DFT results

hybrid DFT (HSE06) run on Mn₃Cu₂IrSi₆ (space group C2/m) (remark: without LO-TO splitting) finished: ω_max(Γ) = 371 cm⁻¹
SevenNet-l3i5 (machine-learned potential) run on Li5AgSe4 (space group C2/m) (remark: without LO-TO splitting) finished: ω_max(Γ) = 404 cm⁻¹
PET-OMat-S (machine-learned potential) run on CaPdAgPb₂ (space group I4̄m2) (remark: without LO-TO splitting) finished: ω_max(Γ) = 144 cm⁻¹
DFT (PBEsol) run on HfTaMo₂Ge₂ (space group P4mm) (remark: without LO-TO splitting) finished: ω_max(Γ) = 266 cm⁻¹
DFT (PBEsol) run on CsLi2Cl3 (space group P-4m2) (remark: without LO-TO splitting) finished: ω_max(Γ) = 389 cm⁻¹
PET-OMat-S (machine-learned potential) run on Pb5Se7 (space group C2/m) (remark: without LO-TO splitting) finished: ω_max(Γ) = 145 cm⁻¹
PET-OMat-S (machine-learned potential) run on Nb₅MnIr₄ (space group P4/mmm) (remark: without LO-TO splitting) finished: ω_max(Γ) = 224 cm⁻¹
PET-OMAD-S (machine-learned potential) run on MgAu₅Ag₂ (space group I4/mmm) (remark: without LO-TO splitting) finished: ω_max(Γ) = 228 cm⁻¹
HSE03 run on Y₂W (space group I4/mmm), under 8 GPa (remark: without LO-TO splitting) finished: ω_max(Γ) = 200 cm⁻¹
DFT (PBEsol) run on TiTaCo4Ir2 (space group Pmm2) (remark: without LO-TO splitting) finished: ω_max(Γ) = 287 cm⁻¹
optB88-vdW run on Nb3Ag (space group Pm-3n) (remark: without LO-TO splitting) finished: ω_max(Γ) = 214 cm⁻¹
PET-OMat-S+D3(BJ) (machine-learned potential) run on C₂H₃P (space group Cmc2₁) (remark: doubtful: it relaxed to a cell whose proportions differ from the given one's by over 8%; without LO-TO splitting) finished: ω_max(Γ) = 2977 cm⁻¹
PET-MAD-S 1.6 (machine-learned potential) run on Pb₃Cd₂S₃Te₂ (space group R3m) (remark: without LO-TO splitting) finished: ω_max(Γ) = 233 cm⁻¹
DFT (PBEsol) run on GdCo₂Ge₂ (space group I4/mmm), same cell size and shape as NpCo₂Ge₂ (remark: without LO-TO splitting) finished: ω_max(Γ) = 314 cm⁻¹
MACE-MPA-0 (machine-learned potential) run on CdSc2Ni (space group P4/mmm) (remark: without LO-TO splitting) finished: ω_max(Γ) = 208 cm⁻¹
DFT (r2SCAN) run on MgBe₃Se₄ (space group P4̄3m) (remark: without LO-TO splitting) finished: ω_max(Γ) = 542 cm⁻¹
PET-OMat-S+D3(BJ) (machine-learned potential) run on ordered In₀.₈₇₅Ga₀.₁₂₅Sb₀.₆₂₅As₀.₃₇₅ (space group P3m1) (remark: without LO-TO splitting) finished: ω_max(Γ) = 209 cm⁻¹
MACE-MPA-0 (machine-learned potential) run on ordered Rb₀.₅Li₀.₅O₃ (space group C2/m) (remark: doubtful: it relaxed to a cell whose proportions differ from the given one's by over 8%; without LO-TO splitting) finished: ω_max(Γ) = 1277 cm⁻¹
rVV10 run on C₆Al₂Cl₁₀N₂S₄ (space group P1̄), under 0.5 GPa (remark: without LO-TO splitting) finished: ω_max(Γ) = 1493 cm⁻¹
PET-OMat-S (machine-learned potential) run on B6PN3Sb2 (space group P3m1) (remark: without LO-TO splitting) finished: ω_max(Γ) = 1129 cm⁻¹
PET-MAD-S 1.6 (machine-learned potential) run on La₄Pb₃ (space group R3̄) (remark: without LO-TO splitting) finished: ω_max(Γ) = 114 cm⁻¹
SevenNet-l3i5 (machine-learned potential) run on Cd₈Pb (space group I4/mmm) (remark: without LO-TO splitting) finished: ω_max(Γ) = 94 cm⁻¹
DFT (r2SCAN) run on AgCuCoSn (space group Pmmm), +1.5% shear, axes [010] and [100] (remark: without LO-TO splitting) finished: ω_max(Γ) = 212 cm⁻¹
MACE-MPA-0 (machine-learned potential) run on NaGaGeSe4 (space group I-4) (remark: without LO-TO splitting) finished: ω_max(Γ) = 252 cm⁻¹